Formula	Symmetry	System	Functional	Remark	Result
cubic Ag2O(110) deposited on tetragonal ScVO4(101)	-	-	r2SCAN+rVV10	-	ideal work of separation (W_sep) 1.22 J/m2; minimum distance across the interface d_min 2.05 Å; interfacial dipole -0.102 eV
P63mc AlN(11-20) on Pbca HfO2(010)	-	-	r2SCAN+rVV10 with HSE06 band edges	-	VBM of the film relative to the substrate 0.943 eV; CBM of the film relative to the substrate 0.578 eV
Fm-3m CaSe(100) on F-43m CdS(100)	-	-	r2SCAN+rVV10 with HSE06 band edges	-	VBM of the film relative to the substrate 0.320 eV; CBM of the film relative to the substrate 1.06 eV
trigonal TiSe2(0001)/hexagonal GaN(10-10) contact	-	-	r2SCAN+rVV10 with HSE06 band edges	this method failed a lab check: a barrier's change between two metals on one substrate	n-SBH 2.04 eV; p-SBH 1.16 eV
film of cubic NaF(100) on cubic CdSe(110)	-	-	r2SCAN+rVV10 with HSE06 band edges	-	VBM of the film relative to the substrate -3.96 eV; CBM of the film relative to the substrate 3.49 eV
Co3Ni5 (21-1) surface	P2/m	-	r²SCAN	-	work function φ 4.96 eV
cubic SrCl2(111) deposited on rhombohedral Fe2O3(0001)	-	-	r2SCAN+rVV10	-	ideal work of separation (W_sep) 0.973 J/m2; minimum distance across the interface d_min 2.24 Å; interfacial dipole 2.02 eV
P63/mmc NiAs(10-11) on F-43m ZnS(110)	-	-	r2SCAN+rVV10	-	minimum distance across the interface d_min 2.17 Å; interfacial dipole -0.446 eV
trigonal MgBr2(0001) deposited on trigonal Mg3Sb2(0001)	-	-	r2SCAN+rVV10	-	ideal work of separation (W_sep) 0.201 J/m2; minimum distance across the interface d_min 2.84 Å; interfacial dipole -0.250 eV
WC-type ruthenium monoboride	-	partner: Cu(001)	r²SCAN	-	adhesion work on the Cu(001) surface (r2SCAN meta-GGA) 3.19 J/m2; wetting ratio with the copper (001) surface calculated using the r²SCAN meta-GGA 0.91
tetragonal TaBO4(100) deposited on tetragonal NbBO4(100)	-	-	r2SCAN+rVV10	-	ideal work of separation (W_sep) 3.24 J/m2; minimum distance across the interface d_min 2.04 Å; interfacial dipole 0.0620 eV
film of rhombohedral KLaO2(0001) on rhombohedral RbNdO2(0001), fit 3	-	-	r2SCAN+rVV10 with HSE06 band edges	4f levels left out	VBM of the film relative to the substrate 0.345 eV; CBM of the film relative to the substrate 0.686 eV
film of cubic LiF(100) on tetragonal HgCdTe2(001) [zincblende (100)]	-	-	r2SCAN+rVV10 with HSE06 band edges	-	VBM of the film relative to the substrate -4.91 eV; CBM of the film relative to the substrate 6.51 eV
Al13O21Ti3	R-3	-	r²SCAN	the magnetic order is undecided	magnetization M 0.01 Bohr magnetons per atom
AlHf6Ru4Y	P4/mmm	partner: MgO(001)	r²SCAN	-	work of adhesion to MgO(001) (r2SCAN) 0.45 J/m2
Fm-3m TiN(100) on R-3 CaSnF6(01-12)	-	-	r2SCAN+rVV10 with HSE06 band edges	this method failed a lab check: a barrier's change between two metals on one substrate	n-SBH 0.701 eV; p-SBH 7.27 eV
OTaTi3	Pm-3m	-	r²SCAN	-	mean atomic volume 14.4 A^3/atom
PdTe2/SnSe monolayer junction	-	-	r2SCAN+rVV10	-	unrelaxed work of adhesion 0.417 J/m2; monolayer–substrate separation 3.14 Å; contact work function 4.81 eV; ΔE_vac on adding the sheet -0.354 eV
cubic NaBr(100) deposited on rhombohedral Ba2BiSbO6(01-12)	-	-	r2SCAN+rVV10	-	minimum distance across the interface d_min 2.25 Å
Na7CuTa4Sb4O24	P-4	(102) surface	r²SCAN	may be polar	surface energy σ 1.31 J/m2
a-HfMgO3 gate dielectric on 4H-SiC	-	-	r2SCAN with hybrid band edges	a learned potential made the glass	VBM of the semiconductor relative to the insulator 2.39 eV
cubic Pt(100)/tetragonal CdSiAs2(110) contact	-	-	r2SCAN+rVV10 with HSE06 band edges	this method failed a lab check: a barrier's change between two metals on one substrate	n-SBH 0.398 eV; p-SBH 1.06 eV
cubic KF(100) deposited on orthorhombic LaGaO3(100)	-	-	r2SCAN+rVV10	-	ideal work of separation (W_sep) 0.601 J/m2; minimum distance across the interface d_min 2.38 Å; interfacial dipole -2.00 eV
Pt(111)–NaTaO3(120) (orthorhombic perovskite structure) interface	-	-	r2SCAN+rVV10	-	equilibrium interfacial distance d_0 1.87 Å
B2 CoTi	-	-	r²SCAN	-	mean atomic volume 13.3 A^3/atom
cubic ZrC(100) deposited on orthorhombic CuTe(001)	-	-	r2SCAN+rVV10	-	ideal work of separation (W_sep) 0.500 J/m2; minimum distance across the interface d_min 3.24 Å; work function of the film minus that of the substrate -0.598 eV
P42/mnm SnO2(100) on Cc BiScO3(010)	-	-	r2SCAN+rVV10	-	ideal work of separation (W_sep) 2.00 J/m2; minimum distance across the interface d_min 1.98 Å
interface of Cd0.5Zn0.5Se with ZnTe0.5Se0.5 grown on InP(001)	-	-	HSE06 + SOC	-	CBM of the second layer relative to the first layer 0.730 eV; VBM of the first layer relative to the second layer -0.543 eV; computed band gap of the first layer 1.75 eV; computed band gap of the second layer 1.94 eV
Zr13Be4B22	P-6	-	r²SCAN	-	bulk elastic modulus 222 GPa
AuLa gate electrode on a-ZrO2	-	-	r²SCAN	a learned potential made the glass; this method failed a lab check: effective work function on HfO₂	metal gate effective work function 3.63 eV
P63/mmc BN(0001) on F-43m BeTe(110)	-	-	r2SCAN+rVV10 with HSE06 band edges	-	VBM of the film relative to the substrate -1.58 eV; CBM of the film relative to the substrate 1.55 eV
rhombohedral CuAlO2(01-12) deposited on cubic PbTe(100)	-	-	r2SCAN+rVV10	-	ideal work of separation (W_sep) 0.503 J/m2; minimum distance across the interface d_min 2.72 Å; interfacial dipole -0.133 eV